{"formula": "the reaction IrCp(CO)2* + H* → Ir(CO)2* + CpH* on Ir(111)", "xc": "harmonic transition-state theory on r2SCAN+rVV10//rev-vdW-DF2", "remark": "the same calculation in rev-vdW-DF2 missed its lab check on barriers; an adsorbate's ring lies on the surface, and has nearly left its metal; the saddle is only one stage's, and another may be higher; a lower path, on which other bonds change too, may exist; DFT didn't follow the whole path", "base-10 logarithm of the per-site forward rate constant in s⁻¹ at 200 °C and unit coverages": -0.6, "base-10 logarithm of the per-site forward rate constant in s⁻¹ at 300 °C and unit coverages": 1.9, "base-10 logarithm of the per-site forward rate constant in s⁻¹ at 400 °C and unit coverages": 3.6}